Calculated properties

DFT-r2SCAN run on molybdenum phosphide (space group P-6m2), rhodium interstitial migration finished: Bader charge of Rh (in the lowest state) = -0.91 e, magnetic moment of Rh (in the lowest state) = 0 μB, relaxation volume (in the lowest state) = 20.5 Å³, shortest Rh-P distance (in the lowest state) = 2.12 Å, shortest Rh-Mo distance (in the lowest state) = 2.61 Å